Simulation summary

a learned potential, on a structure that the potential relaxed and DFT didn't run on LiPr2FeSi4 [Amm2, #38] finished: volume after relaxation with a machine-learning interatomic potential instead of DFT = 17.92 Å³ per atom, MLFF formation energy E_form of the MLFF-optimised structure without DFT re-optimisation = -0.538 eV/atom, machine-learned force field energy above the hull of competing phases (MLFF-optimised geometry, not optimised by DFT) = 81 meV per atom
a learned potential, on a structure that the potential relaxed and DFT didn't run on TcGaAl4 [C2221] finished: volume after relaxation with a machine-learning interatomic potential instead of DFT = 14.82 Å³ per atom, MLFF formation energy E_form of the MLFF-optimised structure without DFT re-optimisation = -0.243 eV/atom, machine-learned force field energy above the hull of competing phases (MLFF-optimised geometry, not optimised by DFT) = 71 meV per atom